Simulation summary

TiNbCu2(100) slab (P2/m, no. 10), thickness t = 9.6 Å by LDA (remark: doubtful: it includes the strain energy of another functional's geometry) → surface energy σ 2.47 J/m^2
nickel subsulphide (Ni3S2) (R32, no. 155), (0001) surface, thickness t = 9.5 Å by PBE → surface energy σ 1.23 J/m^2
CuPt-type InGaP2(11-20) slab, thickness t = 4.0 Å by LDA (remark: doubtful: it includes the strain energy of another functional's geometry) → surface energy σ 0.68 J/m^2
Hg5Se2Te3(100) slab (C2, no. 5), thickness t = 10.3 Å by PET-OMat-S+D3(BJ) (machine-learned potential) (remark: doubtful: the cells may differ in a second way, such as a distortion that only some of them made, so their differences needn't come from the stated change) → surface energy σ 0.36 J/m^2
β-tritin tetranitride(0001) slab, thickness t = 6.9 Å by LDA (remark: doubtful: it includes the strain energy of another functional's geometry) → surface energy σ 1.49 J/m^2
MnFe2Co2(001) slab (C2/m, no. 12), thickness t = 4.5 Å by PBE → surface energy σ 2.52 J/m^2
InGa2P3 (Cmc21), (110) surface, 3.9 Å film by PET-MAD-S 1.6 (machine-learned potential) → surface energy σ 0.59 J/m^2
Zr3Ti2N5(100) slab (C2/m, no. 12), thickness t = 10.6 Å by SevenNet-0 (machine-learned potential) → surface energy σ 1.64 J/m^2